Calculated properties

Within DFT (r2SCAN), Sc on Zn's site in wurtzite ZnO (P63mc) (charge +1) (remark: such values missed their lab check, which had only other elements) is found to have a mean initial-state Zn 2p binding energy shift of 3 atoms at 3.2 Å from the defect centre, relative to the pristine crystal of 0.54 eV and a mean initial-state Zn 2p binding energy shift of 7 atoms at 3.3 Å from the defect centre, relative to the pristine crystal of 0.53 eV. Within DFT (r2SCAN), an Au_Ga center in indium gallium zinc oxide (#10) (Ga and Zn ordered in rows, charge 0) (remark: such values missed their lab check, which had only other elements) is found to have an initial-state ΔEB(Zn 2p) w.r.t. perfect crystal (avg. of 2 atoms at r = 3.1 Å from defect center, lower-valued of 2 site types at this r) of 0.05 eV, an initial-state ΔEB(Zn 2p) w.r.t. perfect crystal (avg. of 2 atoms at r = 3.1 Å from defect center, higher-valued of 2 site types at this r) of 0.12 eV, an initial-state ΔBE(Ga 2p) vs. defect-free crystal (single atom at r = 3.2 Å from defect center) of -0.04 eV, a mean initial-state Ga 2p binding energy shift of 2 atoms at 3.5 Å from the defect centre, relative to the pristine crystal of -0.08 eV, a mean initial-state In 3d binding energy shift of 2 atoms at 3.6 Å from the defect centre, relative to the pristine crystal of 0.04 eV and an initial-state ΔBE(Zn 2p) vs. defect-free crystal (single atom at r = 3.7 Å from defect center) of -0.22 eV.